Within PBEsol on HSE06 geometries, the Ga$_{\mathrm{Si}}$–Li$_{\mathrm{i}}$ center in α-quartz SiO$_2$ (charge +1, spin 1/2, about C1 symmetry, nucleus: O with 1 Si at 1.61 Å, 1 Ga at 1.81 Å and 1 Li at 1.94 Å, 3.02 Å from the atom with the most spin) (remark: HSE06, which gave the structure, may spread the hole too far) is found to have an isotropic ¹⁷O hyperfine coupling a of -0.24 MHz, an axial ¹⁷O hyperfine coupling b (A∥ = a + 2b) of -7.25 MHz, a quadrupole coupling eQVzz/h of ¹⁷O of -4.76 MHz and a net spin on the atom (in its Voronoi cell) of 0.045 electrons. An O atom (bonded to 3 In; 2.63 Å from the defect) at interstitial H (charge -1; as H on metal; nearest metals In at 1.9 Å, In at 2.0 Å, In at 2.7 Å, In at 2.9 Å and In at 3.5 Å) in amorphous phase of In-Ga-Zn-O with 4:1:1 cation stoichiometry was studied in HSE06 on r²SCAN geometries (remark: such values missed their lab check; a learned potential made the glass; usually not the lowest form at this charge), where its quadrupole coupling C_Q of ¹⁷O equals 4.09 MHz. HfO$_2$ (polar orthorhombic, No. 29) doped with La and P on 3.12% and 3.12% of the cation sites respectively (stress-free cell, one SQS of composition Hf$_{30}$LaPO$_{64}$, uniform +P to -P reversal, polar ↔ spacer layers) was studied in r2SCAN (remark: not checked against measurements; another path to the same state is lower), where its switching barrier equals 59.8 meV per formula unit. Interstitial C in monoclinic ZrO2 in P21/c (net spin 1 μB at charge +3 and 0 μB at charge +2, in a metastable form at charge +3) was studied in HISS (remark: one charge is never the lowest (negative U); the host also self-traps holes; such barriers missed their lab check, and real ones can be far lower), where its classical capture barrier from the configuration-coordinate curves (hole capture at charge +2) equals 0.00 eV and its Marcus capture barrier (hole capture at charge +2) equals 0.00 eV. An ordered monolayer of the silanetriol C8H20O3Si (O-H* + R-Si(OH)3 → O-Si(OH)2R* + H2O, R = octyl) on hydroxylated monoclinic HfO2(-111), with 2.3 terminal OH and 2.3 bridging OH per nm² (4.58 molecules per nm², 2 per cell) was studied in optB88-vdW on rev-vdW-DF2 geometries (remark: this kind of calculation missed its lab check; such changes were mostly too negative; the silanes aren't cross-linked), where its change in work function on coating (the step in the vacuum level, with no band bending) equals -1.00 eV. GaAs (F-43m) with Sn on 3.12% of the As sites (6.9×10²⁰ cm⁻³) (periodic array of neutral dopants, at the undoped r2SCAN lattice) was studied in r2SCAN (remark: the same calculation in HSE06 missed its lab check), where its change from spin-orbit coupling in the optical effective mass (undoped host with as many holes in rigid bands) equals 23 %. Within transition-state theory on RPBE//r²SCAN+rVV10, the etch step (*N)2(*NH)SiF + HF(g) → (*N)2SiF2···*NH2 (HF adding across the Si-N back bond (to *NH)) on β-Si3N4(0001) with 6.0 NH2 and 6.0 NH per nm² (1.50 nm² cell) (remark: r2SCAN+rVV10 missed its lab check on barriers) is found to have a log10 of the rate of crossing the barrier in s⁻¹ (from the gas at 1 Torr, per free site, 250 °C) of -9.9, a log10 of the rate of crossing the barrier in s⁻¹ (from the gas at 1 Torr, per free site, 600 °C) of -5.0, a log10 of the rate constant of crossing the barrier in s⁻¹ (from the adsorbed state, 25 °C) of -15.3, a log10 of the rate constant of crossing the barrier in s⁻¹ (from the adsorbed state, 250 °C) of -3.4 and a log10 of the rate constant of crossing the barrier in s⁻¹ (from the adsorbed state, 600 °C) of 3.0. Within r2SCAN, Ag at the Σ5 (001) twist grain boundary in fcc Ir (1.35 solute atoms per nm²) (remark: this method missed its lab check) is found to have a segregation energy from its most stable site in bulk Ir (negative if bound) (most stable site) of -0.88 eV. Within r2SCAN, N on Si's site near the interface of SiO2 on Si0.75Ge0.25(001) strained to Si (at a depth of 2.4 Å in the Si$_{0.75}$Ge$_{0.25}$ from interface 1) (remark: one site in one model; one charge is only metastable; includes a wider rearrangement of the stack; the same calculation in HSE06 missed its lab check) is found to have a transition level above valence band of Si0.75Ge0.25 (+1/0) of -0.22 eV. Within G0W0@ωB97X-D3(BJ)//ωB97X-D3(BJ), gaseous BrF4 (name: bromine tetrafluoride) (remark: not checked against measurements) is found to have a binding energy of occupied level 13 (counted from the highest, with levels of like energy grouped) of 28.3 eV, a binding energy of occupied level 14 (counted from the highest, with levels of like energy grouped) of 37.0 eV, a binding energy of occupied level 15 (counted from the highest, with levels of like energy grouped) of 37.7 eV and a binding energy of occupied level 16 (counted from the highest, with levels of like energy grouped) of 38.8 eV. An O atom (bonded to 1 Ga and 2 Zn; 3.15 Å from the defect) at an O vacancy holding two H (charge 0; as two H on metals; the missing O was bonded to 1 Ga and 2 Zn; nearest metals Ga at 1.8 Å, Zn at 2.0 Å, Zn at 2.1 Å, Zn at 2.8 Å and Zn at 3.7 Å) in amorphous Ga-Zn oxide (Ga:Zn = 1:1) was studied in LAK on r²SCAN geometries (remark: such values missed their lab check; a learned potential made the glass), where its quadrupole coupling C_Q of ¹⁷O equals 4.80 MHz. Within PBEsol on HSE06 geometries, the F$_{\mathrm{O}}$–F$_{\mathrm{O}}$ center in ordered Hf$_{0.5}$Zr$_{0.5}$O$_2$ in Pc (polar orthorhombic phase, Hf and Zr in alternate (001) planes, charge -1, spin 1/2, on the O site with 1 Hf and 2 Zr at a mean 2.11 Å and the O site with 1 Hf and 2 Zr at a mean 2.11 Å, about C1 symmetry, nucleus: Zr with 5 O at 2.17 to 2.80 Å and 2 F at 2.20 to 2.32 Å, with the most spin) (remark: not checked against measurements; this charge is never the stable one) is found to have a quadrupole coupling eQVzz/h of ⁹¹Zr of -16.6 MHz. C on Si's site near the interface of SiO2 on Si3N4 (1.8 Å into the amorphous SiO2 from interface 2, at a site bonded to 1 N + 3 O) was studied in HSE06 (remark: one site in one model; one charge is only metastable; includes a wider rearrangement of the stack; its depth differs with its charge; this method missed its lab check; includes rebonding), where its vertical level above valence band of amorphous Si3N4 (charge -1 to 0) equals 1.33 eV, its relaxation energy after the vertical transition (charge -1 to 0) equals 4.25 eV and its mass-weighted displacement ΔQ between the charge states (0/-1) equals 19.6 amu^½ Å. *SiHI$_2$ → *SiHI + *I on the Si/Ti-terminated Ti$_5$Si$_3$(0001) facet was studied in RPBE//rev-vdW-DF2 (remark: the program warned about an electronic state; further bonds break past the saddle), where its activation barrier from the adsorbed reactant equals 0.76 eV. Within r2SCAN, an O atom (bonded to 2 In and 2 Zn; 3.26 Å from the defect) at an O vacancy holding one H (charge -1; as H on metal; the missing O was bonded to 1 In and 3 Zn; nearest metals Zn at 1.7 Å, Zn at 1.9 Å, Zn at 2.0 Å, In at 2.4 Å and Zn at 3.6 Å) in amorphous phase of In-Ga-Zn-O with 1:1:4 cation stoichiometry (remark: not checked against measurements; a learned potential made the glass; it may ionize in a larger cell; metals trap two of the electrons, and in HSE06 such forms are almost never as stable as charge +1; includes a lasting rearrangement of the glass; without the cell's charged background, about 0.2 eV higher per unit of positive charge; with the core hole its sign may differ) is found to have an initial-state O 1s binding-energy shift (relative to its element's mean in the defect-free film) of -0.21 eV and an initial-state O 1s binding-energy shift (relative to the same atom without the defect) of -0.07 eV. Within r2SCAN, an O atom (bonded to 2 Ga and 1 Zn; 2.48 Å from the defect) at interstitial H (charge -1; as H on metal; nearest metals Zn at 1.6 Å, Ga at 1.9 Å, Ga at 2.7 Å, Zn at 2.7 Å and Zn at 3.6 Å) in amorphous phase of In-Ga-Zn-O with 1:3:2 cation stoichiometry (remark: not checked against measurements; a learned potential made the glass; usually not the lowest form at this charge; without the cell's charged background, about 0.2 eV higher per unit of positive charge; with the core hole its sign may differ) is found to have an initial-state O 1s binding-energy shift (relative to its element's mean in the defect-free film) of -0.33 eV and an initial-state O 1s binding-energy shift (relative to the same atom without the defect) of -0.19 eV. Within TASK on r²SCAN geometries, InSb (space group F-43m) doped with 4.5×10²⁰ cm⁻³ Sn occupying 3.12% of the Sb sublattice (non-SOC calculation, ordered array of charge-neutral dopants, undoped r2SCAN+rVV10 cell parameters) (remark: the same calculation in HSE06 missed its lab check) is found to have a calculated change in the band gap on doping (between the host-like band edges) of -0.032 eV. Within rev-vdW-DF2, HCOOH* → COOH* + H* on Mo(110) precovered with 2.7 CH$_2$CHCH$_2$/nm² (cell cross-section 1.12 nm^2) (remark: not checked against measurements) is found to have a reaction energy (each species adsorbed separately) of -0.57 eV. CH$_2$ adsorbed on (110)-oriented, Al/Rh-terminated RhAl after prior adsorption of 5.9 Al(CH$_3$) per nm² (cell cross-section 1.01 nm^2) was studied in rev-vdW-DF2, where its shortest bond from adsorbate C to surface Al equals 2.18 Å, its shortest bond from adsorbate C to surface Rh equals 2.19 Å and its longest C-H bond length within the adsorbate equals 1.12 Å. Within r²SCAN+rVV10, a single Ir atom adsorbed at the B step edge (triangular microfacet) of Mg(0001) (remark: the adatom is metastable, as it's lower once it enters or rearranges the surface) is found to have an energy at the step's foot relative to the terrace of -1.523 eV. the surface reaction AlH$_3$I* → AlH$_3$* + I* on aluminum-terminated D023-ZrAl$_3$(110) was studied in optB88-vdW//rev-vdW-DF2 (remark: the same calculation in rev-vdW-DF2 missed its lab check), where its activation barrier from the adsorbed reactant equals 0.07 eV. A Sn atom (bonded to 4 Cl) of intact adsorbed SnCl4 on bare TiN(100) (coverage 0.86 per nm²) was studied in RPBE ΔSCF on r²SCAN+rVV10 geometries (remark: its lab check passed, but had no case like this; its calibration, in a metal, may not carry over), where its core-level Sn 3d5/2 binding energy (from the Fermi level, calibrated to one measured line) equals 486.80 eV. one adsorbed magnesium atom on a dimerized Ge(100)-(2×1) surface whose dimer atoms each carry a single hydrogen atom was studied in PBEsol (remark: the same calculation in r2SCAN+rVV10 missed its lab check on metal adatoms), where its adsorption energy from the free atom (negative if bound) equals -0.527 eV. A Ga atom (bonded to 4 O; 3.94 Å from the defect) at an O vacancy (charge +2; the missing O was bonded to 2 In and 1 Zn; nearest metals In at 2.2 Å, In at 2.3 Å, Zn at 2.5 Å, Zn at 2.9 Å and Ga at 3.5 Å) in amorphous phase of In-Ga-Zn-O with 2:1:2 cation stoichiometry was studied in LAK on r²SCAN geometries (remark: such values missed their lab check; a learned potential made the glass), where its quadrupole coupling C_Q of ⁷¹Ga equals -17.7 MHz. HCHO* → HCO* + H* on Ru(0001) already carrying 5.9 × 10¹⁴ Cl adatoms/cm² (cell cross-section 1.02 nm^2) was studied in harmonic transition-state theory on rev-vdW-DF2 (remark: this method missed its lab check on clean surfaces' barriers; any barrier to entering the layer is left out), where its log10 of the reaction probability per collision from the gas (300 °C, if the layer doesn't block it) equals 0.0. HfO$_2$ in the antipolar Pbca structure with a cation-site Sn doping level of 6.25% (+2% biaxial strain relative to the polar phase's (001) plane, lowest-energy orientation for this phase, one Hf$_{30}$Sn$_2$O$_{64}$ SQS cell) was studied in r²SCAN+rVV10, where its effective coordination number of Sn equals 6.8, its mean bond length of Sn equals 2.145 Å, its effective coordination number of Hf equals 6.8, its mean bond length of Hf equals 2.148 Å, its effective coordination number of O equals 3.4 and its mean bond length of O equals 2.146 Å. A Zn atom (neighbours O at 1.99, 2.04, 2.04, 2.07 and 2.08 Å; nearest metal Ga at 2.94 Å) in amorphous phase of In-Ga-Zn-O with 1:4:1 cation stoichiometry (pristine, quenched model 5) was studied in r²SCAN ΔSCF (remark: not checked against measurements; a learned potential made the glass), where its core-level Zn 2p binding-energy shift (relative to its element's mean in the defect-free film) equals -0.63 eV. Within G0W0@ωB97X-D3(BJ)//ωB97X-D3(BJ), gaseous Zn(tBu) (name: (tert-butyl)zinc) (remark: not checked against measurements) is found to have a binding energy of occupied level 7 (counted from the highest, with levels of like energy grouped) of 15.0 eV, a binding energy of occupied level 8 (counted from the highest, with levels of like energy grouped) of 15.2 eV, a binding energy of occupied level 9 (counted from the highest, with levels of like energy grouped) of 15.4 eV, a binding energy of occupied level 10 (counted from the highest, with levels of like energy grouped) of 16.0 eV, a binding energy of occupied level 11 (counted from the highest, with levels of like energy grouped) of 16.1 eV and a binding energy of occupied level 12 (counted from the highest, with levels of like energy grouped) of 16.2 eV. A Pd$_{\mathrm{Ga}}$ center in monoclinic Ga$_2$O$_3$ (charge 0, spin 1/2, on the Ga site with 6 O at a mean 2.00 Å, about C1 symmetry, nucleus: O with 2 Ga at 1.81 to 1.89 Å and 1 Pd at 2.17 Å, 2.17 Å from the atom with the most spin) was studied in r²SCAN on HSE06 geometries, where its quadrupole coupling eQVzz/h of ¹⁷O equals 4.87 MHz and its net spin on the atom (in its Voronoi cell) equals 0.162 electrons. Within PBEsol, a Pd$_{\mathrm{i}}$ center in zinc-blende BN (lowest-energy state along the hop path) (remark: not checked against measurements) is found to have a lowest principal value of the elastic dipole (positive if it expands the crystal) (charge 0) of 39.7 eV, a middle principal value of the elastic dipole (positive if it expands the crystal) (charge 0) of 43.8 eV and a highest principal value of the elastic dipole (positive if it expands the crystal) (charge 0) of 76.0 eV. Within transition-state theory with Eckart tunneling on PBE0-D3(BJ)//ωB97X-D3(BJ), the gas-phase protolysis RuCl3F + HF → RuCl2F2 + HCl (remark: the same calculation in ωB97M-V missed its lab check on rates; a ground state's spin is unsure; needs a change of spin, so may be far slower; another path, which needs no crossing of spins, may set the rate) is found to have a log10 of the rate constant in cm³ molecule⁻¹ s⁻¹ (100 °C, quintet path, high-pressure limit) of -15.1, a log10 of the rate constant in cm³ molecule⁻¹ s⁻¹ (200 °C, quintet path, high-pressure limit) of -14.5, a log10 of the rate constant in cm³ molecule⁻¹ s⁻¹ (300 °C, quintet path, high-pressure limit) of -14.1 and a log10 of the rate constant in cm³ molecule⁻¹ s⁻¹ (400 °C, quintet path, high-pressure limit) of -13.8. Within r²SCAN on HSE06 geometries, the Zr$_{\mathrm{La}}$–V$_{\mathrm{O}}$ center in A-type La$_2$O$_3$ (net charge -2, electron spin 3/2, O lattice position surrounded by 4 La atoms at distances averaging 2.39 Å, symmetry close to C_3v) is found to have a net spin on all the La atoms of 1.79 electrons, a net spin on all the O atoms of 0.90 electrons and a net spin on all the Zr atoms of 0.32 electrons.